1. α-cristobalite SiO₂(101) surface with 4.9 single silanol groups per nm², O atom (bonded to C and Ta; one of 5 alike) of intact adsorbed Ta(OEt)5, adsorption density 0.61 nm⁻²: PBEsol ΔSCF on r²SCAN+rVV10 geometries (remark: not checked against measurements) core-level O 1s binding-energy shift (relative to O bonded to C and Ta in gaseous Ta(OEt)5) -0.32 eV
2. InGaZnO₄ quenched into the amorphous state at 3 K ps⁻¹, random atom, defect-free: LAK ΔSCF on r²SCAN geometries (remark: not checked against measurements; a learned potential made the glass) site-averaged O 1s CLS (56 sites, site BE minus mean O BE in the defect-free film) 0.04 eV, O 1s chemical shift with respect to the average O 1s binding energy in the defect-free film, lowest of 56 sites -0.85 eV, maximum ΔEB(O 1s) over 56 sites, referenced to the mean for O in the defect-free film 0.99 eV, 1σ spread of the O 1s core-level binding-energy shift over 56 sites 0.43 eV, O 1s core-level binding energy shift relative to the O average in the defect-free film, averaged over the 7 sites bonded to 2 Ga and 1 Zn 0.29 eV, O 1s core-level binding energy shift relative to the O average in the defect-free film, averaged over the 3 sites bonded to 1 Ga and 2 Zn -0.33 eV
3. Al-doped HfO2/SiO2 on Si(001), O atom (bonded to 1 Si at 1.61 Å and 1 Al at 1.70 Å with an angle of 147°; 0.8 Å into the amorphous SiO2 from the SiO2/HfO2 interface nearest the channel's upper face) in a stack: r²SCAN ΔSCF on HSE06 geometries (remark: atoms' shifts narrowly missed their lab check; one small model of the interface) O 1s photoelectron peak shift in binding energy, zeroed at the mean line within the amorphous SiO₂ film on the channel's upper side -0.48 eV
4. monoclinic HfO₂(1̄11) hydroxylated to 2.3 bridged and 2.3 terminal OH groups/nm², O atom (bonded to H and C, and to Hf of the surface; donating an H bond to O) of intact adsorbed CF3COOH, adsorption density 0.76 nm⁻²: PBEsol ΔSCF on r²SCAN+rVV10 geometries (remark: not checked against measurements; at best metastable, as a reacted form is lower; a bond of the surface opens) change in oxygen 1s binding energy from that of oxygen bonded to hydrogen and carbon in CF₃COOH vapor -3.69 eV
5. bare Ge(100), with buckled dimers (p(2×2)), O atom (bonded to H and C; donating an H bond to O) of intact adsorbed acetylacetone (enol), coverage 0.78 per nm²: PBEsol ΔSCF on r²SCAN+rVV10 geometries (remark: not checked against measurements) core-level O 1s binding-energy shift (relative to O bonded to H and C in gaseous Hacac) -1.95 eV
6. anatase TiO2 (I41/amd), vacancy of O, charge +2, atom: O with 2 Ti at 1.80 Å, part of the defect: r²SCAN ΔSCF (remark: such values missed their lab check) O 1s core-level shift relative to the perfect crystal 0.34 eV, initial-state component of the oxygen 1s XPS chemical shift, referenced to the defect-free host 0.29 eV, final-state term of the O 1s CLS (referenced to the defect-free bulk) 0.05 eV
7. amorphous In-Ga-Zn oxide (In:Ga:Zn = 4:1:1), O atom (of a hydroxyl; neighbours In at 2.12 Å (which has 6 O), In at 2.12 Å (5 O), In at 2.38 Å (6 O); H at 0.978 Å; 0.98 Å from the defect) at interstitial H (charge +1; as a hydroxyl; nearest metals In at 2.3 Å, In at 2.6 Å, Zn at 2.6 Å, In at 2.6 Å and In at 2.8 Å): LAK ΔSCF on r²SCAN geometries (remark: a learned potential made the glass; without the cell's charged background, about 0.2 eV higher per unit of positive charge) O 1s core-level shift (CLS) from the mean O binding energy in the pristine film 1.77 eV
8. Mo(110), with half a layer of O in threefold hollows (2×1), O atom (in C6H15O3Si; bonded to C and Si, and to Mo of the surface) of reacted Si(OEt)4 (split into C6H15O3Si (on Mo and O) and C2H5O (on Mo)), coverage 0.89 per nm²: r²SCAN ΔSCF on r²SCAN+rVV10 geometries (remark: not checked against measurements; other products may be lower) core-level O 1s binding-energy shift (relative to O bonded to C and Si in gaseous Si(OEt)4, after adding the adsorbate-free surface's work function) 0.27 eV, initial-state part of the O 1s shift (relative to O bonded to C and Si in gaseous Si(OEt)4, after adding the adsorbate-free surface's work function) 2.56 eV, final-state (screening) part of the O 1s shift (relative to O bonded to C and Si in gaseous Si(OEt)4, after adding the adsorbate-free surface's work function) -2.29 eV
9. amorphous mixed oxide of indium, gallium and zinc in the atomic proportions 1:2:1, O atom (of a hydroxyl; neighbours Zn at 2.02 Å (which has 5 O), Zn at 2.19 Å (4 O), In at 2.21 Å (5 O); H at 0.978 Å; 0.98 Å from the defect) at interstitial H (charge +1; as a hydroxyl; nearest metals Zn at 2.3 Å, Ga at 2.5 Å, In at 2.7 Å, Zn at 2.8 Å and Ga at 3.0 Å): LAK ΔSCF on r²SCAN geometries (remark: a learned potential made the glass; includes a lasting rearrangement of the glass; without the cell's charged background, about 0.2 eV higher per unit of positive charge) O 1s core-level shift (CLS) from the mean O binding energy in the pristine film 1.20 eV
10. clean Al(111) surface, O atom (in Cl3MoO; bonded to Mo) of the adsorbed product of the step MoOCl4 → MoOCl3* + Cl*, adsorption density 0.91 nm⁻²: RPBE ΔSCF on r²SCAN+rVV10 geometries (remark: not checked against measurements; the product may have lower forms) O 1s XPS chemical shift referenced to O bonded to Mo in the free MoOCl₄ molecule after addition of the adsorbate-free surface's work function -4.93 eV
11. zinc oxide, substitutional Ga impurity at the Zn site adjacent to a missing Zn atom, charge -1, atom: O with 3 Zn at 1.88 to 1.89 Å, 2.1 Å from the defect: PBEsol ΔSCF on r²SCAN geometries (remark: such values missed their lab check) O 1s core-level shift relative to the perfect crystal -1.41 eV
12. amorphous mixed oxide of indium, gallium and zinc in the atomic proportions 1:4:1, O atom (of a hydroxyl; neighbours Ga at 1.96 Å (which has 5 O), In at 2.26 Å (6 O); H at 0.993 Å; 0.99 Å from the defect) at interstitial H (charge -1; as a hydroxyl; nearest metals Ga at 2.6 Å, In at 2.7 Å, In at 2.8 Å, In at 2.9 Å and Zn at 2.9 Å): r²SCAN ΔSCF (remark: a learned potential made the glass; metals trap two of the electrons, and in HSE06 such forms are almost never as stable as charge +1; includes a lasting rearrangement of the glass; without the cell's charged background, about 0.2 eV higher per unit of positive charge) O 1s core-level shift (CLS) from the mean O binding energy in the pristine film -0.06 eV
13. monoclinic HfO2(001) on amorphous SiO2, O atom (bonded to 1 H at 0.96 Å and 1 Si at 1.64 Å with an angle of 112°; bonded to the added H; 2.0 Å into the amorphous SiO2 from the interface) at interstitial H (charge +1; 2.2 Å into the amorphous SiO2 from the interface) in a stack: r²SCAN ΔSCF on HSE06 geometries (remark: atoms' shifts narrowly missed their lab check; one small model of the interface; includes a wider rearrangement of the stack) XPS binding-energy shift of O 1s from the same atom's defect-free value 0.72 eV
14. clean Rh(111) surface, O atom (bonded to 3 Rh of the surface) of reacted N2O (split into N2 (on Rh) and O (on Rh)), adsorption density 1.01 nm⁻²: RPBE ΔSCF on r²SCAN+rVV10 geometries (remark: not checked against measurements; other products may be lower) O 1s XPS chemical shift referenced to O bonded to N in the free N₂O molecule after addition of the adsorbate-free surface's work function -6.75 eV
15. atomistic model 2 of SiO₂ on the (001) surface of silicon, O atom (bonded to 2 Si at 1.61 to 1.72 Å with an angle of 146°; 3.3 Å from the defect's centre; 0.8 Å into the Si from the interface) at interstitial H (charge -1; 3.1 Å into the Si from the interface) in a stack: PBEsol ΔSCF on HSE06 geometries (remark: atoms' shifts narrowly missed their lab check; one small model of the interface) XPS binding-energy shift of O 1s from the same atom's defect-free value -1.00 eV, initial-state term of ΔEB(O 1s) relative to the same atom in the defect-free model -0.86 eV, final-state relaxation contribution to the O 1s BE shift vs. the same atom with no defect -0.14 eV
16. argutite (germanium dioxide), germanium–oxygen divacancy, charge -2, atom: O with 2 Ge at 1.74 to 1.76 Å, 2.0 Å from the defect: PBEsol ΔSCF on r²SCAN geometries (remark: such values missed their lab check) O 1s core-level shift relative to the perfect crystal -2.31 eV
17. baddeleyite (zirconia), substitutional Sb impurity at the Zr site, charge +1, atom: O with 3 Zr at 2.10 to 2.18 Å and 1 Sb at 2.62 Å, 2.6 Å from the defect: PBEsol ΔSCF on r²SCAN geometries (remark: such values missed their lab check) O 1s BE shift referenced to the same crystallographic site in the pristine host -0.27 eV, O 1s core-level shift with respect to the site-averaged pristine bulk value -0.05 eV
18. a-HfO₂/a-SiO₂ between TiN(001) electrodes with 1.7 extra O atoms per nm², O atom (bonded to 3 Hf at 2.05 to 2.25 Å; 2.8 Å from the defect's centre; 4.3 Å into the amorphous HfO2 from the electrode's outer plane) at N on O's site (2.0 Å into the amorphous HfO2 from the electrode's outer plane) in a stack: r²SCAN ΔSCF (remark: atoms' shifts narrowly missed their lab check; one small model of the interface; the shift's zero is unsure by a few tenths of an eV) EB(O 1s) − ⟨EB⟩(O 1s in defect-free amorphous HfO₂, 3–5.5 Å from the metal) -0.12 eV
19. amorphous ZrO2 on amorphous SiO2, O atom (bonded to 2 Si at 1.63 to 1.64 Å with an angle of 129°; 6.1 Å into the amorphous SiO2 from the interface) in a stack: PBEsol ΔSCF on HSE06 geometries (remark: atoms' shifts narrowly missed their lab check; one small model of the interface; includes this model's interface dipole) O 1s XPS peak shift towards higher binding energy from the average position inside the amorphous ZrO₂ 1.79 eV, initial-state shift ΔEB of the O 1s level relative to its mean in the interior of the amorphous ZrO₂ 0.09 eV, final-state contribution to the O 1s core-level shift relative to the mean line inside the amorphous ZrO₂ 1.70 eV
20. amorphous In-Ga oxide (In:Ga = 1:5), O atom (neighbours Ga at 1.93 Å (which has 6 O), Ga at 1.99 Å (5 O), Ga at 2.16 Å (5 O), Ga at 2.20 Å (3 O); 2.96 Å from the defect) at an O vacancy holding one H (charge -1; as H on metal; the missing O was bonded to 1 In and 3 Ga; nearest metals Ga at 1.5 Å, Ga at 2.1 Å, Ga at 2.1 Å, In at 2.3 Å and In at 3.5 Å): HSE06 ΔSCF on r²SCAN geometries (remark: not checked against measurements; a learned potential made the glass; metals trap two of the electrons, and in HSE06 such forms are almost never as stable as charge +1; without the cell's charged background, about 0.2 eV higher per unit of positive charge) O 1s core-level shift (CLS) from the mean O binding energy in the pristine film -0.26 eV
21. a-In-Zn-O (cation ratio In:Zn = 1:2), O atom (of a hydroxyl; neighbours Zn at 2.04 Å (which has 4 O), In at 2.17 Å (6 O), In at 2.24 Å (5 O); H at 0.979 Å; 0.98 Å from the defect) at interstitial H (charge +1; as a hydroxyl; nearest metals Zn at 2.5 Å, In at 2.5 Å, In at 2.7 Å, In at 2.7 Å and In at 2.8 Å): HSE06 ΔSCF on r²SCAN geometries (remark: a learned potential made the glass; without the cell's charged background, about 0.2 eV higher per unit of positive charge) O 1s core-level shift (CLS) from the mean O binding energy in the pristine film 1.85 eV
22. amorphous In-Ga-Zn oxide (In:Ga:Zn = 10:1:1), O atom (neighbours Ga at 1.93 Å (which has 5 O), In at 2.16 Å (4 O), In at 2.17 Å (3 O), In at 2.36 Å (6 O); 2.34 Å from the defect) at an O vacancy holding one H (charge -1; as H on metal; the missing O was bonded to 3 In; nearest metals In at 2.1 Å, In at 2.2 Å, In at 2.3 Å, In at 2.6 Å and In at 3.6 Å): HSE06 ΔSCF on r²SCAN geometries (remark: not checked against measurements; a learned potential made the glass; it may ionize in a larger cell; metals trap two of the electrons, and in HSE06 such forms are almost never as stable as charge +1; without the cell's charged background, about 0.2 eV higher per unit of positive charge) O 1s core-level shift (CLS) from the mean O binding energy in the pristine film 0.33 eV
23. amorphous Ga2O3, O atom (neighbours Ga at 1.84 Å (which has 4 O), Ga at 1.90 Å (5 O), Ga at 1.91 Å (5 O); 3.94 Å from the defect) at an O vacancy holding two H (charge 0; as two H on metals; the missing O was bonded to 3 Ga; nearest metals Ga at 1.7 Å, Ga at 1.9 Å, Ga at 2.1 Å, Ga at 2.9 Å and Ga at 3.2 Å): HSE06 ΔSCF on r²SCAN geometries (remark: not checked against measurements; a learned potential made the glass) O 1s core-level shift (CLS) from the mean O binding energy in the pristine film 0.26 eV
24. clean Ir(111) surface, O atom (bonded to H and C, and to Ir of the surface) of intact adsorbed EtOH, adsorption density 0.98 nm⁻²: r²SCAN ΔSCF on r²SCAN+rVV10 geometries (remark: not checked against measurements) core-level O 1s binding-energy shift (relative to O bonded to H and C in gaseous EtOH, after adding the adsorbate-free surface's work function) -0.55 eV, initial-state part of the O 1s shift (relative to O bonded to H and C in gaseous EtOH, after adding the adsorbate-free surface's work function) 2.87 eV, final-state (screening) part of the O 1s shift (relative to O bonded to H and C in gaseous EtOH, after adding the adsorbate-free surface's work function) -3.42 eV